{"compound": "tetragonal Pd₂TiAl intermetallic", "space_group": "P4/mmm, tetragonal", "method": "r2SCAN", "mean Bader basin volume (Pd) [Å³]": 21.1, "mean Bader basin volume (Ti) [Å³]": 11.1, "mean Bader basin volume (Al) [Å³]": 6.1}